DFT results

Task: estimate the MACE-MPA-0 (machine-learned potential) result for the (101) surface of Zr5AlPb2 (space group I4/mcm) (12.3 Å film).
Answer: surface energy per unit area 1.37 J m⁻²

Task: estimate the DFT (r2SCAN) result for a (100) slab of tetragonal ordered W₀.₇₅Mo₀.₂₅ (space group I4/mmm) (6.7 Å film).
Answer: surface energy per unit area 3.49 J m⁻²